Calculated properties

Task: estimate the band alignment in G0W0 (on r2SCAN's bands) result for a (010)-oriented surface of orthorhombic dizinc stannate (Zn2SnO4) in Pbam, #55.
Answer: E_vac − E_VBM at the G0W0 level 7.92 eV and depth of the G0W0 conduction band minimum below the vacuum level at the most stable surface 4.42 eV
In the lab, Zn2SnO4 (Fd-3m) shows an ionisation energy of 7.94 eV and an electron affinity of 4.1 eV.

Q: What does band alignment in G0W0 (on r2SCAN's bands) give for the (201) monoclinic Au2HgSe2 surface in C2/m, #12 (remark: the crystal distorts in a learned potential)?
A: The E_vac − E_VBM at the G0W0 level is 6.28 eV and the depth of the G0W0 conduction band minimum below the vacuum level at the most stable surface is 4.20 eV.

Task: estimate the band alignment in G0W0 (on r2SCAN's bands) result for the (0001) surface of ZrMo2O8 in P-3m1.
Answer: E_vac − E_VBM at the G0W0 level 10.28 eV and depth of the G0W0 conduction band minimum below the vacuum level at the most stable surface 4.99 eV

Task: estimate the band alignment in G0W0 (on r2SCAN's bands) result for the (100) surface of MgBe2Se3 in Cmc21 (against: water).
Answer: E_vac − E_VBM at the G0W0 level 7.62 eV, electron affinity from one-shot GW 2.43 eV, G₀W₀ band-edge margin for HER at pH 7 1.59 eV, hole driving force for water oxidation (G0W0, pH 7) 2.37 eV and lesser of the water reduction and oxidation margins at pH 7 from G_0W_0 band edges of the most stable face 1.59 eV

Q: What does band alignment in G0W0 (on r2SCAN's bands) give for the (10-10) surface of Pr3NbO4Cl6 in P63/m (remark: 4f levels left out)?
A: The E_vac − E_VBM at the G0W0 level is 10.21 eV and the depth of the G0W0 conduction band minimum below the vacuum level at the most stable surface is 4.61 eV.

Task: estimate the band alignment in G0W0 (on r2SCAN's bands) result for the (001) triclinic LaAsSe4 surface in P-1, #2.
Answer: E_vac − E_VBM at the G0W0 level 6.68 eV and depth of the G0W0 conduction band minimum below the vacuum level at the most stable surface 5.35 eV

Q: What does band alignment in G0W0 (on r2SCAN's bands) give for the (110) surface of Sc2Zr3O9 in C2/m (remark: the crystal distorts in a learned potential)?
A: The E_vac − E_VBM at the G0W0 level is 7.27 eV, the electron affinity from one-shot GW is 3.19 eV, the G₀W₀ VBO for holes coming from rutile TiO2 is -0.91 eV, the minimum band offset relative to rutile TiO2 (G0W0) is -0.91 eV and the G0W0 conduction band offset at the most stable surface relative to rutile TiO2 is 1.59 eV.

Q: What does band alignment in G0W0 (on r2SCAN's bands) give for the (010) surface of InAsSe3 in Cmc21?
A: The E_vac − E_VBM at the G0W0 level is 6.22 eV and the depth of the G0W0 conduction band minimum below the vacuum level at the most stable surface is 5.09 eV.

Task: estimate the band alignment in G0W0 (on r2SCAN's bands) result for the (010) orthorhombic MgB2C2 surface in Pnnm, #58.
Answer: E_vac − E_VBM at the G0W0 level 3.46 eV and depth of the G0W0 conduction band minimum below the vacuum level at the most stable surface 1.11 eV

Q: What does band alignment in G0W0 (on r2SCAN's bands) give for the (110) surface of Cd3BeTe4 in I-42m?
A: The E_vac − E_VBM at the G0W0 level is 6.33 eV and the electron affinity from one-shot GW is 3.97 eV.

Q: What does band alignment in G0W0 (on r2SCAN's bands) give for a (010)-oriented surface of orthorhombic gallium monobromide (GaBr) in Cmcm, #63?
A: The E_vac − E_VBM at the G0W0 level is 6.04 eV and the depth of the G0W0 conduction band minimum below the vacuum level at the most stable surface is 3.49 eV.

Q: What does G0W0 from r2SCAN, with the vacuum from r2SCAN give for the (100) zircon thorium orthogermanate surface (against: GaAs)?
A: The E_vac − E_VBM at the G0W0 level is 8.95 eV and the electron affinity from one-shot GW is 2.22 eV.

Q: What does band alignment in G0W0 (on r2SCAN's bands) give for the (110) triclinic NbMgO4 surface in P-1, #2?
A: The E_vac − E_VBM at the G0W0 level is 7.64 eV and the electron affinity from one-shot GW is 2.35 eV.

Task: estimate the band alignment in G0W0 (on r2SCAN's bands) result for the (010) surface of MgZn2Se3 in Cc.
Answer: E_vac − E_VBM at the G0W0 level 7.19 eV, electron affinity from one-shot GW 3.87 eV, G₀W₀ band-edge margin for HER at pH 7 0.16 eV, hole driving force for water oxidation (G0W0, pH 7) 1.93 eV and lesser of the water reduction and oxidation margins at pH 7 from G_0W_0 band edges of the most stable face 0.16 eV

Q: What does band alignment in G0W0 (on r2SCAN's bands) give for the (101) monoclinic Pb3GeO5 surface in P21, #4?
A: The E_vac − E_VBM at the G0W0 level is 6.43 eV and the depth of the G0W0 conduction band minimum below the vacuum level at the most stable surface is 2.62 eV.

Q: What does band alignment in G0W0 (on r2SCAN's bands) give for a (210)-oriented surface of orthorhombic zinc orthogermanate (Zn2GeO4) in Pnma, #62?
A: The E_vac − E_VBM at the G0W0 level is 9.49 eV and the depth of the G0W0 conduction band minimum below the vacuum level at the most stable surface is 4.64 eV.

Task: estimate the band alignment in G0W0 (on r2SCAN's bands) result for the (01-114) rhombohedral Sr4Ba3O7 surface in R-3m, #166 (atoms: as cut).
Answer: E_vac − E_VBM at the G0W0 level 5.46 eV and electron affinity from one-shot GW 0.78 eV

Q: What does band alignment in G0W0 (on r2SCAN's bands) give for the (010) monoclinic Ga2InP3 surface in Cc, #9?
A: The E_vac − E_VBM at the G0W0 level is 6.03 eV and the depth of the G0W0 conduction band minimum below the vacuum level at the most stable surface is 3.73 eV.

Q: What does band alignment in G0W0 (on r2SCAN's bands) give for the (100) double perovskite ReBa2LiO6 surface in Fm-3m, #225?
A: The E_vac − E_VBM at the G0W0 level is 5.35 eV and the electron affinity from one-shot GW is 1.68 eV.

Q: What does band alignment in G0W0 (on r2SCAN's bands) give for the (100) monoclinic LiUO5B surface in P21/c, #14 (atoms: as cut)?
A: The E_vac − E_VBM at the G0W0 level is 6.67 eV and the electron affinity from one-shot GW is 1.05 eV.

Task: estimate the band alignment in G0W0 (on r2SCAN's bands) result for the (11-20) rhombohedral AlCdSbTe surface in R3m, #160.
Answer: E_vac − E_VBM at the G0W0 level 5.91 eV and electron affinity from one-shot GW 3.89 eV

Q: What does band alignment in G0W0 (on r2SCAN's bands) give for the (001) monoclinic CdC4N2H14Cl4 surface in P21/c, #14 (remark: about 0.3 eV less on a face of like energy)?
A: The E_vac − E_VBM at the G0W0 level is 8.95 eV and the depth of the G0W0 conduction band minimum below the vacuum level at the most stable surface is 2.84 eV.

Q: What does band alignment in G0W0 (on r2SCAN's bands) give for the (001) surface of LiTl3O2 in C2/m (against: GaAs) (remark: the crystal distorts in a learned potential)?
A: The E_vac − E_VBM at the G0W0 level is 5.03 eV, the electron affinity from one-shot GW is 3.39 eV, the electron injection barrier from GaAs at the most stable face (G0W0) is 0.77 eV, the E_v(GaAs) − E_v (G0W0, lowest-energy facet) is -0.71 eV and the minimum carrier injection barrier from GaAs in G0W0 is -0.71 eV.

Task: estimate the band alignment in G0W0 (on r2SCAN's bands) result for the (1-11) triclinic WNa4O5 surface in P-1, #2 (remark: about 1.0 eV less on a face of like energy).
Answer: E_vac − E_VBM at the G0W0 level 6.36 eV and depth of the G0W0 conduction band minimum below the vacuum level at the most stable surface 0.38 eV